SnCSi6 in P-42m; r2SCAN; mean density of states in a window of roughly ±0.4 eV centred on EF 0.134 states/eV per atom
delta-hafnium nitride(001), 6.8 Å thick film; PBEsol; vacuum work function 2.38 eV; vs measured: HfN (Fm-3m): work function 3.7 eV